Calculated properties

Q: What does rVV10 give for OPoTh (space group No. 129)?
A: The elastic stiffness coefficient c13 is 27.61 GPa, the elastic stiffness coefficient c33 is 32.82 GPa, the elastic stiffness coefficient c44 is 22.97 GPa and the Voigt-Reuss-Hill Poisson ratio ν_VRH is 0.223.

Q: What does DFT-r2SCAN give for Ge3HfPd3Sc2 (space group No. 38)?
A: The near-Fermi-level density of states (DOS, window half-width ≈ 0.4 eV) is 0.510 states/eV per atom.

Q: What does DFT-HSE06 give for lutetium at the scandium position (Lu_Sc) (4-fold site) in C2CrSc2 (space group No. 12) (sublattice concentration 1/12)?
A: The energy of substitution is 0.37 eV.

Task: estimate the DFT-HSE06 result for sulfur at the arsenic position (S_As) (site 1 of 2) in As3Ga4Sb (space group No. 20) (sublattice concentration 1/12).
Answer: calculated max. energy gap near E_F 0.639 eV and calculated electronic gap between occupied and empty levels 0.000 eV
When GaAs0.75Sb0.25 (alloy, F-43m) is measured, the band gap is 1.08 eV (film, 300 K, photoemission).

Task: estimate the DFT-r2SCAN result for the neutral nitrogen interstitial (N_i) in GaZn2 (space group No. 139) (27-atom host supercell).
Answer: near-Fermi-level density of states (DOS, window half-width ≈ 0.4 eV) 0.249 states/eV per atom

Q: What does DFT-PBEsol give for bismuth at the silicon position (Bi_Si) (next to 3 C and 1 Ge) in C2Ge2Si3Sn (space group No. 156) (sublattice concentration 1/12)?
A: The near-Fermi-level density of states (DOS, window half-width ≈ 0.4 eV) is 0.123 states/eV per atom.

Q: What does HISS give for neutral antisite indium on the antimony sublattice (In_Sb) (site 2 of 4) in Ga4InPSb4 (space group No. 160) (30-atom host supercell)?
A: The near-Fermi-level density of states (DOS, window half-width ≈ 0.4 eV) is 0.178 states/eV per atom.

Q: What does DFT-r2SCAN give for the AlCu3Ni(11-20) surface (space group No. 160) (t_film = 7.8 Å) (remark: doubtful: it includes the strain energy of another functional's geometry)?
A: The E_surf is 1.56 J m⁻².

Q: What does DFT-PBEsol give for the BaCrCuTe3(010) surface (space group No. 11) (t_film = 6.3 Å)?
A: The E_surf is 0.56 J m⁻².

Q: What does PBEsol+D3(BJ) give for the Br2LiRb(001) surface (space group No. 129) (t_film = 9.6 Å) (remark: doubtful: it includes the strain energy of another functional's geometry)?
A: The E_surf is 0.27 J m⁻².

Task: estimate the DFT-r2SCAN result for the neutral nitrogen interstitial (N_i) in Al2AuCaPt (space group No. 129) (30-atom host supercell).
Answer: near-Fermi-level density of states (DOS, window half-width ≈ 0.4 eV) 0.421 states/eV per atom

Q: What does DFT-PBEsol give for a neutral native calcium interstitial (Ca_i) in Ca3In12Mg (space group No. 123) (32-atom host supercell)?
A: The near-Fermi-level density of states (DOS, window half-width ≈ 0.4 eV) is 0.457 states/eV per atom.

Task: estimate the DFT (LDA) result for a neutral Y vacancy (8-fold site) in Y5Sb3 (space group P63/mcm) (32-atom cell, Sb-rich) (remark: doubtful: it includes the strain energy of another functional's geometry).
Answer: E_f -0.11 eV

Task: estimate the DFT-r2SCAN result for lithium at the titanium position (Li_Ti) in C54-Si2Ti (8.33% Li doping).
Answer: lattice parameter a 4.764 angstrom, cell parameter along the b axis 8.231 angstrom, c-axis length 8.556 angstrom, average distance from the impurity site to the 10 nearest atoms 2.697 angstrom and relative change in mean atomic volume 0.113 %

Q: What does r2SCAN+rVV10 give for a neutral Fe vacancy (site 2 of 2) in LiFeO3 (space group P1) (30-atom cell) (remark: not the ground state; doubtful: the run may have ended in a false, metastable or unconverged electronic or spin state)?
A: The net spin magnetisation per cell is 12 μ_B and the largest atomic spin magnetic moment is 2.241 μ_B.

Task: estimate the PET-OMAD-S (machine-learned potential) result for Rh4As4TeSe3 (space group R3).
Answer: transverse elastic wave velocity in the polycrystal 2.957 km s⁻¹ and θ_D^el 374.6 K

Task: estimate the optPBE-vdW result for vanadium at the titanium position (site 3 of 3) in C2Se2Ti3Zr (space group No. 156) (8.33% V doping).
Answer: calculated electronic gap between occupied and empty levels 0.000 eV

Task: estimate the DFT-PBEsol result for CoFe7 (space group No. 166).
Answer: near-Fermi-level density of states (DOS, window half-width ≈ 0.4 eV) 0.862 states/eV per atom, spin polarization near the Fermi level 22.83 % and largest atomic spin magnetic moment 2.453 μ_B

Task: estimate the optB88-vdW result for IrPdW6 (space group No. 200).
Answer: formation energy 0.10 eV per atom

Task: estimate the DFT-r2SCAN result for the (11-20) surface of NbMoN2 (space group P63/mmc) (5.8 Å film).
Answer: mean nearest-neighbour distance 2.058 angstrom, geometric slab thickness excluding atomic radii 4.271 angstrom and shortest interatomic distance 2.041 angstrom

Task: estimate the r2SCAN+SOC result for the LaRuSn3(100) surface (space group No. 107) (t_film = 7.1 Å).
Answer: work function φ 4.09 eV

Q: What does DFT-HSE06 give for Al2CoCu2PtTa2 (space group No. 115)?
A: The mean atomic volume is 14.1 Å³/atom.

Q: What does DFT-PBEsol give for a neutral tantalum vacancy defect (Vac_Ta) in C2NbTa (space group No. 129) (32-atom host supercell)?
A: The near-Fermi-level density of states (DOS, window half-width ≈ 0.4 eV) is 0.314 states/eV per atom.

Q: What does r2SCAN+SOC give for the Cu7Nb6(10-11) surface (space group No. 166) (t_film = 12.6 Å)?
A: The near-Fermi-level density of states (DOS, window half-width ≈ 0.2 eV) is 0.904 states/eV per atom.

Task: estimate the DFT-r2SCAN result for tin at the tantalum position (Sn_Ta) in Mo3TaW2 (space group No. 123) (sublattice concentration 1/4).
Answer: lattice parameter a 3.174 angstrom, c-axis length 9.618 angstrom, average distance from the impurity site to the 8 nearest atoms 2.827 angstrom and relative change in mean atomic volume 0.602 %

Task: estimate the DFT-HSE06 result for Ca6GaZn5 (space group No. 65).
Answer: near-Fermi-level density of states (DOS, window half-width ≈ 0.4 eV) 0.500 states/eV per atom

Task: estimate the DFT-r2SCAN result for Ca3HfO8Sr3 (space group No. 12).
Answer: ρ 4.770 g/cm^3, mean nearest-neighbour distance 2.291 angstrom, lattice parameter a 9.855 angstrom, cell parameter along the b axis 9.862 angstrom, c-axis length 6.905 angstrom and β angle of the conventional unit cell 134.3 degrees

Task: estimate the DFT-r2SCAN result for C4Nb3Ta3W2 (space group No. 156).
Answer: near-Fermi-level density of states (DOS, window half-width ≈ 0.4 eV) 0.350 states/eV per atom

Task: estimate the DFT-PBEsol result for gold at the palladium position (Au_Pd) (site 1 of 2) in TiAl3-type InPd3 (sublattice concentration 1/24).
Answer: near-Fermi-level density of states (DOS, window half-width ≈ 0.4 eV) 0.511 states/eV per atom

Task: estimate the DFT-r2SCAN result for antimony at the tin position (Sb_Sn) (site 2 of 5) in Ge7Sn5 (space group No. 8) (sublattice concentration 1/10).
Answer: lattice parameter a 22.08 angstrom, cell parameter along the b axis 4.327 angstrom, c-axis length 7.012 angstrom, average distance from the impurity site to the 4 nearest atoms 2.778 angstrom and relative change in mean atomic volume 0.586 %

Q: What does DFT-PBEsol give for MgLaPdAg (space group R3m)?
A: The θ_D^el is 234.1 K.

Task: estimate the DFT-HSE06 result for a neutral Se-on-S antisite (site 2 of 2) in Cd5ZnS2Se4 (space group Cm) (36-atom cell, from the pure elements) (remark: doubtful: it includes the strain energy of another functional's geometry).
Answer: E_f 0.08 eV